Calculated properties

- amorphous InGaZnO4 of low density (5.24 g/cm³), O atom (bonded to 1 In, 1 Ga and 1 Zn; 2.98 Å from the defect) at interstitial H (charge +1; as a hydroxyl; nearest metals Ga at 2.4 Å, In at 2.6 Å, Zn at 3.2 Å, Zn at 3.4 Å and Ga at 3.8 Å): HSE06 on r2SCAN geometries (remark: such values missed their lab check; a learned potential made the glass; the structure isn't a minimum in HSE06) ¹⁷O quadrupole coupling constant (C_Q) 6.24 MHz